Calculated properties

r2SCAN run on Zn2CdC3N6 (space group C2/m) finished: mean atomic volume = 11.4 Å³ per atom
HISS run on Hf4NbMoC6 (space group C2/m) finished: mean atomic volume = 11.7 Å³ per atom